Computed values

a dielectric-dependent hybrid + SOC gives K0.5Ag0.5NbO3/LaScO3 on PbTiO3(001) a VBO (K₀.₅Ag₀.₅NbO₃ − LaScO₃) of 0.376 eV, a computed energy gap of K₀.₅Ag₀.₅NbO₃ of 2.70 eV and a computed energy gap of LaScO₃ of 6.21 eV.
r2SCAN+rVV10 predicts that fcc Al(110) on orthorhombic PbBi₂S₄(001), coincidence cell 3 has a minimum distance across the interface d_min of 2.27 Å and an interfacial dipole shift of -0.600 eV.
r2SCAN+rVV10 gives cubic C(111) on orthorhombic SrH₂(001), coincidence cell 3 a minimum distance across the interface d_min of 1.10 Å.
r2SCAN+rVV10 with HSE06 band edges predicts that hexagonal C(0001) on top of hexagonal SrAs(10-10) (remark: this method failed a lab check: a barrier's change between two metals on one substrate) has an electron barrier height of 0.0643 eV and a hole barrier height of 0.507 eV.
r2SCAN+rVV10 predicts that cubic MgTe₂(100) on cubic BAs(110) has a work of separation of 0.852 J/m^2, a minimum distance across the interface d_min of 2.29 Å and an interfacial dipole shift of -0.318 eV.
r2SCAN+rVV10 predicts that hexagonal SrIn₂P₂(10-10) on cubic BaSnO₃(110) has a work of separation of 1.03 J/m^2, a minimum distance across the interface d_min of 2.09 Å and an interfacial dipole shift of -1.18 eV.
r2SCAN+rVV10 gives P-3m1 Ti2O(0001) on P-62m TaN(10-11), fit 3 a work of separation of 4.50 J/m^2, a minimum distance across the interface d_min of 2.04 Å and a work function difference (Ti₂O minus TaN) of 0.615 eV.
r2SCAN+rVV10 with HSE06 band edges predicts that CdI2 on PtTeS has a CBO (CdI₂ − PtTeS) of 1.64 eV.
r2SCAN+rVV10 predicts that tetragonal BiSc₄Te₃ (space group I4/mmm, no. 139) has a volume of 26 Å³/atom.
r2SCAN+rVV10 with HSE06 band edges predicts that Sn(100) on LiF(001) (rock salt structure) has an electron barrier height of 6.26 eV.
r²SCAN predicts that Heusler Ni₂HfAl has a volume of 14 Å³/atom.
r2SCAN+rVV10 with HSE06 band edges gives cubic BaSnO₃(100) with a cubic TiCoSb(100) overlayer, coincidence cell 2 a VBO (TiCoSb − BaSnO₃) of 2.53 eV and a CBO (TiCoSb − BaSnO₃) of 1.35 eV.
r2SCAN+rVV10 with HSE06 band edges gives Fm-3m Li2Se(110) on P3221 SiO2(01-11) a VBO (Li₂Se − SiO₂) of 3.37 eV and a CBO (Li₂Se − SiO₂) of -0.822 eV.
r2SCAN+rVV10 predicts that rhombohedral HgIn(11-20) on MoSi2-type TaNi₂(112) has a work of separation of 3.13 J/m^2, a minimum distance across the interface d_min of 2.57 Å and a work function difference (HgIn minus TaNi₂) of -0.496 eV.
r2SCAN+rVV10 gives hexagonal Hf₂S(0001) on hexagonal CuAlO₂(10-10) a minimum distance across the interface d_min of 2.10 Å and an interfacial dipole shift of 0.741 eV.
HSE06 + SOC gives In0.1875Al0.75Ga0.0625As/AlAs on In0.1875Al0.75Ga0.0625As(001) a CBO (AlAs − In₀.₁₈₇₅Al₀.₇₅Ga₀.₀₆₂₅As) of -0.169 eV, a VBO (In₀.₁₈₇₅Al₀.₇₅Ga₀.₀₆₂₅As − AlAs) of 0.104 eV, a computed energy gap of In₀.₁₈₇₅Al₀.₇₅Ga₀.₀₆₂₅As of 1.94 eV and a computed energy gap of AlAs of 1.88 eV.
HSE06 + SOC gives the junction between ZnO and Mg₀.₂₅Cd₀.₂₅Zn₀.₅O grown on ZnO(10−10) (remark: this method failed a lab check: barrier for holes) a VBO (ZnO − Mg₀.₂₅Cd₀.₂₅Zn₀.₅O) of 0.227 eV.
r2SCAN+rVV10 gives rhombohedral Sb(0001) on trigonal HfS₂(0001) (remark: this method failed a lab check: work of separation) a work of separation of 0.295 J/m^2.
r2SCAN+rVV10 predicts that a Cu(111) coating on tungsten carbide-structured MoC(10−11) has a work of separation of 3.19 J/m^2, a metal–substrate work of adhesion Wa (not exceeding 2σ_metal) of 3.19 J/m^2, a wetting angle θ of 43.8 degrees and a separation between the metal and substrate slabs of 2.12 Å.
r2SCAN with HSE06 band edges gives a Ti₅Si₃ contact on AlGaSb₂(001) (remark: this method failed a lab check: a barrier's change between two contacts on one III–V crystal; this method failed a lab check: a barrier's change between two nitrides or other such compounds on Si or Ge) an electron barrier height of 0.569 eV and a hole barrier height of 0.279 eV.
HSE06 + SOC predicts that the junction between AlAsP (P content 37.5%) and AlAs grown on AlAs₀.₆₂₅P₀.₃₇₅(001) has a CBO (AlAs − AlAs₀.₆₂₅P₀.₃₇₅) of 0.0664 eV, a VBO (AlAs₀.₆₂₅P₀.₃₇₅ − AlAs) of -0.216 eV, a computed energy gap of AlAs₀.₆₂₅P₀.₃₇₅ of 2.03 eV and a computed energy gap of AlAs of 1.88 eV.
r2SCAN+rVV10 with HSE06 band edges gives F-43m AlP(111)A on Fm-3m UN2(111), fit 2 a VBO (AlP − UN₂) of 0.491 eV and a CBO (AlP − UN₂) of 1.41 eV.
r2SCAN+rVV10 gives fcc Ag(111) on orthorhombic Ca₂Ge(011), coincidence cell 2 (remark: this method failed a lab check: work of separation) a work of separation of 1.36 J/m^2.
r2SCAN+rVV10 predicts that hexagonal Ti(10-11) on tetragonal BiOCl(001) (remark: this method failed a lab check: work of separation) has a work of separation of 1.58 J/m^2.
r²SCAN gives orthorhombic ordered Hf₀.₄Zr₀.₄Ti₀.₂ (space group Cmcm, no. 63) a volume of 22 Å³/atom.
r2SCAN+rVV10 with HSE06 band edges predicts that cubic RuSi(100) with a cubic CaO(100) overlayer has a VBO (CaO − RuSi) of -1.95 eV and a CBO (CaO − RuSi) of 2.67 eV.
r2SCAN with hybrid band edges predicts that the a-HfSiO₄/4H-SiC interface (remark: a learned potential made the glass; this method failed a lab check: barrier for electrons) has a conduction-edge offset (HfSiO₄ relative to 4H-SiC) of 1.56 eV.
r2SCAN+rVV10 with HSE06 band edges gives HfSSe on PtS2 (remark: this method failed a lab check: barrier for holes) a VBO (PtS₂ − HfSSe) of -0.690 eV.
r2SCAN+rVV10 with HSE06 band edges predicts that Fm-3m Ag(100) on C2/m Y2Si2O7(110) (remark: this method failed a lab check: a barrier's change between two metals on one substrate) has an electron barrier height of 2.49 eV and a hole barrier height of 4.12 eV.
r2SCAN+rVV10 gives P42/ncm AuBr(001) on Fd-3m Si(100) a minimum distance across the interface d_min of 2.27 Å and an interfacial dipole shift of 0.220 eV.
r2SCAN+rVV10 gives cubic FeSi(110) on cubic ZrO₂(110) a work of separation of 1.59 J/m^2, a minimum distance across the interface d_min of 1.69 Å and an interfacial dipole shift of 2.47 eV.
r2SCAN with HSE06 band edges predicts that a Pd₂Ge contact on Ge(111) has an electron barrier height of 0.627 eV and a hole barrier height of 0.0254 eV.